orthorhombic PTeO5 in Pnma, orthorhombic was studied in DFT-r2SCAN, where its ħω_p equals 2.49 eV, its root-mean-square Fermi velocity equals 5.95 ×10⁵ m/s, its ρ0λ product equals 48.5 ×10⁻¹⁶ Ω m², its min. plasma freq. equals 0.36 eV, its max. plasma freq. equals 3.80 eV and its electrical resistivity times electron mean free path (ρ·λ) for transport along the best axis equals 21.8 ×10⁻¹⁶ Ω m².

Within DFT-r2SCAN, tetragonal Cu8CaSb4 in I4/m, tetragonal is found to have a ħω_p of 3.71 eV, a root-mean-square Fermi velocity of 5.74 ×10⁵ m/s, a ρ0λ product of 21.8 ×10⁻¹⁶ Ω m², a min. plasma freq. of 2.86 eV, a max. plasma freq. of 4.99 eV and an electrical resistivity times electron mean free path (ρ·λ) for transport along the best axis of 13.1 ×10⁻¹⁶ Ω m².

orthorhombic Bi3PdSr in Pmn2_1, orthorhombic was studied in r2SCAN+rVV10, where its ħω_p equals 3.65 eV, its root-mean-square Fermi velocity equals 5.54 ×10⁵ m/s, its ρ0λ product equals 23.2 ×10⁻¹⁶ Ω m², its min. plasma freq. equals 3.51 eV, its max. plasma freq. equals 3.84 eV and its electrical resistivity times electron mean free path (ρ·λ) for transport along the best axis equals 21.8 ×10⁻¹⁶ Ω m².

Within DFT-r2SCAN, orthorhombic AlZn2AgLa in Imm2, orthorhombic is found to have a ħω_p of 4.97 eV, a root-mean-square Fermi velocity of 5.93 ×10⁵ m/s, a ρ0λ product of 12.8 ×10⁻¹⁶ Ω m², a min. plasma freq. of 4.76 eV, a max. plasma freq. of 5.26 eV and an electrical resistivity times electron mean free path (ρ·λ) for transport along the best axis of 12.2 ×10⁻¹⁶ Ω m².

Within r2SCAN+rVV10, tetragonal Sn2InTe4 in I-42d, tetragonal is found to have a ħω_p of 2.51 eV, a root-mean-square Fermi velocity of 5.36 ×10⁵ m/s, a ρ0λ product of 43.6 ×10⁻¹⁶ Ω m², a min. plasma freq. of 2.27 eV, a max. plasma freq. of 2.62 eV and an electrical resistivity times electron mean free path (ρ·λ) for transport along the best axis of 41.6 ×10⁻¹⁶ Ω m².

tetragonal BiAu2Mg in P4/mmm, tetragonal was studied in DFT-r2SCAN, where its ħω_p equals 6.73 eV, its root-mean-square Fermi velocity equals 10.9 ×10⁵ m/s, its ρ0λ product equals 12.5 ×10⁻¹⁶ Ω m², its min. plasma freq. equals 6.52 eV, its max. plasma freq. equals 6.83 eV and its electrical resistivity times electron mean free path (ρ·λ) for transport along the best axis equals 12.0 ×10⁻¹⁶ Ω m².

CsCl-type PdMg in Pm-3m, cubic was studied in DFT-r2SCAN, where its ħω_p equals 7.84 eV, its root-mean-square Fermi velocity equals 9.66 ×10⁵ m/s and its ρ0λ product equals 8.01 ×10⁻¹⁶ Ω m².

cubic AlZnMgY in F-43m, cubic was studied in DFT-r2SCAN, where its ħω_p equals 4.27 eV, its root-mean-square Fermi velocity equals 8.12 ×10⁵ m/s and its ρ0λ product equals 22.5 ×10⁻¹⁶ Ω m².

Within DFT-r2SCAN, rhombohedral Pd15Mg2Ca2 in R-3m, rhombohedral is found to have a ħω_p of 3.34 eV, a root-mean-square Fermi velocity of 2.76 ×10⁵ m/s, a ρ0λ product of 14.4 ×10⁻¹⁶ Ω m², a min. plasma freq. of 3.24 eV, a max. plasma freq. of 3.54 eV and an electrical resistivity times electron mean free path (ρ·λ) for transport along the best axis of 12.8 ×10⁻¹⁶ Ω m².

Within DFT-r2SCAN, orthorhombic PuCrS3 in Pnma, orthorhombic is found to have a ħω_p of 0.39 eV, a root-mean-square Fermi velocity of 1.44 ×10⁵ m/s, a ρ0λ product of 523 ×10⁻¹⁶ Ω m², a min. plasma freq. of 0.14 eV, a max. plasma freq. of 0.65 eV and an electrical resistivity times electron mean free path (ρ·λ) for transport along the best axis of 203 ×10⁻¹⁶ Ω m².

Within DFT-r2SCAN, tetragonal PdRu2Zr3 in P4/mmm, tetragonal is found to have a ħω_p of 4.51 eV, a root-mean-square Fermi velocity of 4.29 ×10⁵ m/s, a ρ0λ product of 11.5 ×10⁻¹⁶ Ω m², a min. plasma freq. of 4.37 eV, a max. plasma freq. of 4.78 eV and an electrical resistivity times electron mean free path (ρ·λ) for transport along the best axis of 10.7 ×10⁻¹⁶ Ω m².

Within DFT-r2SCAN, tetragonal PdCo2Hf3 in P4/mmm, tetragonal is found to have a ħω_p of 3.83 eV, a root-mean-square Fermi velocity of 3.92 ×10⁵ m/s, a ρ0λ product of 14.4 ×10⁻¹⁶ Ω m², a min. plasma freq. of 2.00 eV, a max. plasma freq. of 4.47 eV and an electrical resistivity times electron mean free path (ρ·λ) for transport along the best axis of 10.9 ×10⁻¹⁶ Ω m².